compound, symmetry, theory, remark, ΔE relative to Pmn21 [meV/atom]
HGaO2, Pnnm, r2SCAN+rVV10, doubtful: it includes the strain energy of another functional's geometry, 10.75
CuAu-ordered GaAlN2, P-4m2, r2SCAN, -, 11.73